First-principles data

Crystal & Case & Theory & Remark & Result \\
\hline
borophosphosilicate glass (Si$_{28}$B$_{6}$P$_{4}$O$_{75}$, B:P:Si = 3:2:14) & one H2O molecule & r2SCAN+rVV10 & not checked against measurements; the glass is a bond-switching model; in some cells a lower path may be missing & energy barrier for permeation from the gas phase to the highest saddle point on the most favourable path through the glass, median across 5 simulation cells -0.01 eV; gas permeation activation barrier with zero-point vibrational energy (free gas to the highest point on the easiest path through the amorphous matrix, median for 5 cells) 0.09 eV; median diffusion activation energy E$_{D}$ (5 cells, maximum along the most favourable pathway through the glass, measured from the most stable site) 0.85 eV; diffusion barrier including zero-point energy, from the lowest-energy site to the top of the easiest path through the glass (median over 5 cells) 0.84 eV \\
amorphous SiO$_{2}$ network & one Xe atom, single-cell bottleneck in a ring containing 7 silicon and 7 oxygen atoms, center-to-nearest-atom distance 2.19 Å in the pristine glass, closest approach 2.71 Å between Xe and O & rev-vdW-DF2 on r2SCAN+rVV10 geometries & not checked against measurements; a learned potential made the glass & activation energy of permeability (peak of the lowest-barrier path across the glass, gas-phase reference) 2.65 eV; E$_{a}$ for diffusion (highest transition state on the easiest route through the glass vs. the most stable site) 2.58 eV \\
amorphous organosilicate dielectric (SiCOH) with a CH$_{2}$ bridge fraction of 0.25 (model composition Si$_{32}$C$_{16}$O$_{48}$H$_{32}$) & one He atom, single-cell bottleneck in a ring containing 7 silicon and 7 oxygen atoms, center-to-nearest-atom distance 2.46 Å in the pristine glass, closest approach 2.52 Å between He and O & r2SCAN+rVV10 & not checked against measurements; the glass is a bond-switching model & activation energy of permeability (peak of the lowest-barrier path across the glass, gas-phase reference) 0.08 eV; E$_{a}$ for diffusion (highest transition state on the easiest route through the glass vs. the most stable site) 0.11 eV; ZPE correction to the activation energy of permeation 0.03 eV \\
amorphous SiOCN (hydrogen content 11 at.%, cell composition Si$_{40}$O$_{40}$N$_{18}$C$_{10}$H$_{14}$) & one NO molecule, at one cell's bottleneck, in a ring of 10 Si, 2 C, 2 N and 6 O atoms, centred 2.16 Å from the nearest atom of the undisturbed glass, closest contact N to O 2.30 Å & rev-vdW-DF2 on r2SCAN+rVV10 geometries & not checked against measurements; the glass is a bond-switching model; the search can miss sites where the gas takes an electron or reacts & activation energy of permeability (peak of the lowest-barrier path across the glass, gas-phase reference) 0.53 eV; E$_{a}$ for diffusion (highest transition state on the easiest route through the glass vs. the most stable site) 0.90 eV \\
amorphous SiO$_{2}$ containing one OH for every six silicon atoms (simulated as Si$_{36}$O$_{75}$H$_{6}$) & one CO2 molecule & r2SCAN on r2SCAN+rVV10 geometries & not checked against measurements; the glass is a bond-switching model; in some cells a lower path may be missing & energy barrier for permeation from the gas phase to the highest saddle point on the most favourable path through the glass, median across 5 simulation cells 0.82 eV; median diffusion activation energy E$_{D}$ (5 cells, maximum along the most favourable pathway through the glass, measured from the most stable site) 0.98 eV \\
organosilica glass (SiCOH) with Si:CH3 = 3:2 (model composition Si$_{27}$C$_{18}$O$_{45}$H$_{54}$) & one HF molecule, one amorphous cell, at the diffusion path's bottleneck, nearest atom 1.94 Å from its center in the gas-free matrix, minimum penetrant–matrix distance H–O 2.08 Å & PBE0-D3(BJ) on r2SCAN+rVV10 geometries & not checked against measurements; the glass is a bond-switching model; one of the path's saddles is unconfirmed, so the barrier may be too low; a lower path may be missing & activation energy of permeability (peak of the lowest-barrier path across the glass, gas-phase reference) -0.08 eV; E$_{a}$ for diffusion (highest transition state on the easiest route through the glass vs. the most stable site) 0.43 eV \\
hydrogenated amorphous carbon (a-C:H) with 36% H (modelled as C96H54) & one Ar atom, at one cell's bottleneck, centred 1.46 Å from the nearest atom of the undisturbed glass, closest contact Ar to H 1.93 Å & r2SCAN on r2SCAN+rVV10 geometries & not checked against measurements; the glass is a bond-switching model & activation energy of permeability (peak of the lowest-barrier path across the glass, gas-phase reference) 3.27 eV; E$_{a}$ for diffusion (highest transition state on the easiest route through the glass vs. the most stable site) 3.32 eV \\
amorphous hydrogenated silicon carbonitride (a-SiCN:H) containing 21 at.% hydrogen (Si$_{46}$N$_{32}$C$_{26}$H$_{28}$ model) & one NH3 molecule, at the diffusion bottleneck of one model cell, within a ring of 8 silicon, 3 carbon and 5 nitrogen atoms, centred 1.33 Å from the nearest atom of the undistorted glass, with a closest contact of 1.70 Å between H and H & rev-vdW-DF2 on r2SCAN+rVV10 geometries & not checked against measurements; the glass is a bond-switching model; bonds of the glass change; for the intact gas, which may also react with the glass; counted from a lower form of the glass; a lower path may be missing & activation energy of permeability (peak of the lowest-barrier path across the glass, gas-phase reference) 2.55 eV; E$_{a}$ for diffusion (highest transition state on the easiest route through the glass vs. the most stable site) 3.09 eV \\
phosphosilicate glass (P/Si molar ratio 0.125, simulated as Si$_{32}$P$_{4}$O$_{74}$) & one Xe atom, bottleneck geometry for a single cell: centre to nearest atom of the empty glass 2.09 Å, ring composition 11 Si, 1 P and 12 O, shortest guest–glass separation Xe···O 2.76 Å & r2SCAN on r2SCAN+rVV10 geometries & not checked against measurements; the glass is a bond-switching model & activation energy of permeability (peak of the lowest-barrier path across the glass, gas-phase reference) 2.40 eV; E$_{a}$ for diffusion (highest transition state on the easiest route through the glass vs. the most stable site) 2.39 eV \\
amorphous SiOC (9 at.% C, no H, modeled as Si$_{42}$C$_{10}$O$_{64}$) & one H2O molecule, bottleneck geometry for a single cell: centre to nearest atom of the empty glass 1.54 Å, ring composition 7 Si, 2 C and 5 O, shortest guest–glass separation H···O 1.69 Å & r2SCAN+rVV10 & not checked against measurements; the glass is a bond-switching model; for the intact gas, which may also react with the glass & activation energy of permeability (peak of the lowest-barrier path across the glass, gas-phase reference) 0.75 eV; E$_{a}$ for diffusion (highest transition state on the easiest route through the glass vs. the most stable site) 1.35 eV; ZPE correction to the activation energy of permeation 0.12 eV \\
amorphous Si$_{4}$O$_{5}$N$_{2}$ network & one Ar atom, bottleneck geometry for a single cell: centre to nearest atom of the empty glass 2.15 Å, ring composition 7 Si, 3 N and 4 O, shortest guest–glass separation Ar···O 2.57 Å & PBE0-D3(BJ) on r2SCAN+rVV10 geometries & not checked against measurements; a learned potential made the glass & activation energy of permeability (peak of the lowest-barrier path across the glass, gas-phase reference) 1.36 eV; E$_{a}$ for diffusion (highest transition state on the easiest route through the glass vs. the most stable site) 1.40 eV \\